Simulation summary

Ca4In2O (space group I41/amd), (001) surface, 13.7 Å film
functional: r²SCAN
density of states within about 0.2 eV of the Fermi level: 0.682 states/eV per atom

Mn2CrCGe (space group I4/mcm, No. 140)
functional: vdW-DF
density of states within about 0.2 eV of the Fermi level: 0.788 states/eV per atom
spin polarisation near the Fermi level: -18.82 %
largest spin moment on one atom: 1.381 μB

Cu2Sn3, (0001) film, about 8 Å thick
functional: r²SCAN
density of states within about 0.2 eV of the Fermi level: 0.618 states/eV per atom

Sc5SeS5 (space group C2/m), (100) surface, 10.9 Å film
functional: r²SCAN+SOC
density of states within about 0.2 eV of the Fermi level: 0.379 states/eV per atom

NbSiSb(101) slab (space group P4/nmm, No. 129), 9.9 Å film
functional: GGA-PBEsol
density of states within about 0.2 eV of the Fermi level: 0.717 states/eV per atom

CoAg3Cu2(11-20) slab (space group P3m1, No. 156), 4.1 Å film
functional: BEEF-vdW
remark: doubtful
density of states within about 0.2 eV of the Fermi level: 0.520 states/eV per atom

Rh4CoNi4 (space group I4/mmm, No. 139)
functional: TM
density of states within about 0.2 eV of the Fermi level: 1.181 states/eV per atom
spin polarisation near the Fermi level: -3.59 %
largest spin moment on one atom: 1.901 μB

ZrIrPtZn(100) slab (space group I-4m2, No. 119), 10.2 Å film
functional: BLYP
density of states within about 0.2 eV of the Fermi level: 0.602 states/eV per atom

TiVGe(001) slab (space group P4/nmm, No. 129), 14.0 Å film
functional: r²SCAN+rVV10
density of states within about 0.2 eV of the Fermi level: 0.726 states/eV per atom
spin polarisation near the Fermi level: 34.57 %
largest spin moment on one atom: 0.853 μB

Pd4Cu3Ga2 (space group P-3m1, No. 164)
functional: GGA-PBEsol
density of states within about 0.2 eV of the Fermi level: 0.231 states/eV per atom
shear modulus (Hill average): 53.16 GPa
Young's modulus (Hill average): 145.1 GPa
elastic constant C11: 289.7 GPa
elastic constant C12: 146.6 GPa
elastic constant C13: 111.6 GPa

CrIrNi, (010) film, about 8 Å thick (on the ordered crystal's own axes), with Mn for the outermost Cr
functional: r²SCAN
remark: doubtful
density of states within about 0.2 eV of the Fermi level: 0.892 states/eV per atom
spin polarisation near the Fermi level: 29.30 %
largest spin moment on one atom: 3.655 μB

Rh2AgZn3 (space group P4/mmm, No. 123)
functional: r²SCAN
density of states within about 0.2 eV of the Fermi level: 0.242 states/eV per atom

FeGeOS(010) slab (space group P212121, No. 19), 7.2 Å film
functional: rev-vdW-DF2+U
density of states within about 0.2 eV of the Fermi level: 0.427 states/eV per atom
spin polarisation near the Fermi level: 1.66 %
largest spin moment on one atom: 3.315 μB

MnNi2(001) slab (space group I41/amd, No. 141), 10.8 Å film
functional: GGA-PBEsol
density of states within about 0.2 eV of the Fermi level: 1.028 states/eV per atom
largest spin moment on one atom: 3.667 μB

Ir2CoZn(11-20) slab (space group R3m, No. 160), 4.0 Å film
functional: GGA-PBEsol
density of states within about 0.2 eV of the Fermi level: 1.315 states/eV per atom
spin polarisation near the Fermi level: -26.59 %
largest spin moment on one atom: 1.840 μB

Ca3NiIn3Ge2(10-10) slab (space group P-62m, No. 189), 18.9 Å film
functional: LDA
density of states within about 0.2 eV of the Fermi level: 0.482 states/eV per atom

Sc4PdNi3 (space group R-3m, No. 166)
functional: LDA
density of states within about 0.2 eV of the Fermi level: 0.693 states/eV per atom

L12 MnPd3(111) slab, 11.1 Å film
functional: r²SCAN
remark: doubtful
density of states within about 0.2 eV of the Fermi level: 0.826 states/eV per atom

Ta6Mo5Co(001) slab (space group Immm, No. 71), 6.7 Å film
functional: WC
density of states within about 0.2 eV of the Fermi level: 1.093 states/eV per atom
spin polarisation near the Fermi level: -3.46 %
largest spin moment on one atom: 1.053 μB

Ti3Cu2Al4 (space group C2/m), (110) surface, 11.2 Å film
functional: r²SCAN+rVV10
density of states within about 0.2 eV of the Fermi level: 0.680 states/eV per atom

Zr2Ni4ZnAl(10-10) slab (space group P-3m1, No. 164), 10.5 Å film
functional: LDA
density of states within about 0.2 eV of the Fermi level: 0.649 states/eV per atom

Sc2RhZn(110) slab (space group Fm-3m, No. 225), 6.9 Å film
functional: WC
density of states within about 0.2 eV of the Fermi level: 0.852 states/eV per atom

NiCu4 (space group I4/m), (110) surface, 7.9 Å film
functional: r²SCAN+rVV10
density of states within about 0.2 eV of the Fermi level: 0.470 states/eV per atom

half-Heusler NiMnSb(110) slab, 6.2 Å film
functional: LDA
density of states within about 0.2 eV of the Fermi level: 0.484 states/eV per atom
spin polarisation near the Fermi level: 16.22 %
largest spin moment on one atom: 3.859 μB